With r2SCAN+rVV10, we obtain for the reaction Sn-O + CH3OH → Sn-OCH3 + H-O of one molecule with one Sn-O bond in SnO₂ glass (before the molecule arrives, at one 1.92 Å bond selected for its low-energy transition state, attacked Sn coordinated to 6 O, leaving O to 2 Sn at 140° to that bond) (remark: a learned potential made the glass) a Bader atomic charge Q of the attacked tin centre of 2.54 e and a net atomic charge of the leaving O from Bader analysis of -1.24 e.